{"compound": "F-43m BP containing 6.7×10²⁰ cm⁻³ of C_P defects (1.56% of P sites)", "system": "periodic dopants in charge state q = 0, undoped lattice parameters from r2SCAN", "method": "r2SCAN meta-GGA", "remark": "not checked against measurements", "spin-orbit correction to the Fermi level's depth below the valence band maximum of the undoped host with rigid bands at the same hole density [eV]": 0.013}
{"compound": "InN (P63mc) with Se on 1.39% of the N sites (4.5×10²⁰ cm⁻³)", "system": "periodic array of neutral dopants, at the undoped r2SCAN lattice", "method": "r2SCAN meta-GGA", "remark": "not checked against measurements", "SOC correction to EF − EC in a rigid-band model of the pristine host at equal electron density [eV]": -0.003}
{"compound": "ZnSe (F-43m) with Ga on 1.56% of the Zn sites (3.4×10²⁰ cm⁻³)", "system": "periodic array of neutral dopants, at the undoped r2SCAN lattice", "method": "r2SCAN meta-GGA", "remark": "not checked against measurements", "SOC correction to EF − EC in a rigid-band model of the pristine host at equal electron density [eV]": 0.003}